Calculated properties

Q: What does harmonic transition-state theory on optB88-vdW//rev-vdW-DF2 give for CH₃CH(CH₃)CH₂CH(CH₃)CH₃* dissociation to CH₃CH(CH₃)CH₂C(CH₃)CH₃* + H* at the (10-15) surface of ruthenium (remark: the same calculation in rev-vdW-DF2 missed its lab check on barriers)?
A: The base-10 logarithm of the forward reaction rate constant in s⁻¹ at 200 °C is 7.3, the base-10 logarithm of the forward reaction rate constant in s⁻¹ at 300 °C is 8.3, the base-10 logarithm of the forward reaction rate constant in s⁻¹ at 400 °C is 9.0, the log10 of the site-normalized backward rate constant in s⁻¹ at unit coverages, 300 °C is 6.8 and the reactive sticking coefficient at 300 °C (log10) is 0.0.